r2SCAN+rVV10 gives a surface Ni atom (bonded to 4 Si, and to Cl of the adsorbate; 0.2 Å above the adsorbate-free surface's top heavy atom) beside intact adsorbed SiH3Cl on pristine (010) facet of Pnma NiSi (smallest lattice constant b) (at a coverage of 0.89/nm²) (remark: the thin slab distorts; the surface is metastable, as it has a lower form; partly dissociated, with a bond stretched by over 18%; at best metastable, as a reacted form is lower) a smallest bond length d(Ni–Si) of 2.26 Å, a longest Ni–Si bond length of 2.38 Å and an interatomic distance of the Ni-Cl bond (substrate to adsorbate) of 2.31 Å.